DFT results

Mg2CdHgTe4 in P3m1, (11-20)-oriented surface, 6.9 Å film
functional: hybrid DFT (HSE06)
calculated band gap: 2.55 eV

Rh2O3(II)-type gallium oxide, (100)-oriented surface, 11.0 Å film
functional: r2SCAN+D3(BJ)
surface energy: 1.61 J/m2

MgCdSTe in R3m, (11-20)-oriented surface, 6.5 Å film
functional: HISS+SOC
ionization potential: 6.10 eV

BaNiSn in P213, (001)-oriented surface, 13.7 Å film
functional: DFT (r2SCAN)
surface energy: 0.82 J/m2